Simulation summary

## low quartz (SiO$_{2}$), substitutional scandium impurity at the silicon site, in its lowest form at each charge
DD-r2SCAN results
remark: the supercell may bias an open shell's anisotropy; not checked against measurements
lowest principal elastic dipole moment at charge 0 (positive sign: defect expands the lattice): 0.8 eV
P$_{2}$ (q = 0), elastic dipole tensor eigenvalue with P$_{1}$ ≤ P$_{2}$ ≤ P$_{3}$ (positive for expansion): 2.9 eV
elastic dipole tensor, max. principal value (q = 0, > 0 for expansion): 10.9 eV

## non-crystalline InGaZnO$_{4}$ formed by cooling at 270 kelvin per picosecond, Zn atom (bonded to 4 O; 3.63 Å from the defect) at an O vacancy holding one H (charge -1; as H on metal; the missing O was bonded to 1 In, 1 Ga and 2 Zn; nearest metals Ga at 1.9 Å, In at 2.2 Å, Zn at 2.2 Å, Zn at 2.7 Å and Zn at 3.6 Å)
DFT (r2SCAN) results
remark: such values missed their lab check; a learned potential made the glass; it may ionize in a larger cell; metals trap two of the electrons, and in HSE06 such forms are almost never as stable as charge +1; the sign means little, as η is near 1
⁶⁷Zn NMR quadrupolar coupling parameter C_Q: 15.6 MHz
quadrupolar asymmetry: 0.94

## GaN [#186], wurtzite structure, in compression along [2-1-10], other stresses relaxed
DFT (r2SCAN) results
remark: past the first instability in r2SCAN
compressive Cauchy stress at a compressive strain of 26.8%: 161.2 GPa
compressive Cauchy stress at a compressive strain of 27.4%: 161.5 GPa

## amorphous Si$_{3}$N$_{4}$ surface with 4.3 NH$_{2}$ nm⁻² and 4.3 NH nm⁻², MoCl5 adsorbed on a full inhibitor layer of benzenethiol (bound by PhSH + NH2* → C6H5S* + NH3; 3.4 per nm²), 1.16 nm² cell
transition-state theory on r2SCAN+rVV10 results
remark: not checked against measurements; one patch of a glass that a learned potential made; the slab has a lower form; with estimated vibrations
log10 of the molecular desorption rate constant in s⁻¹ at 250 °C: 12.3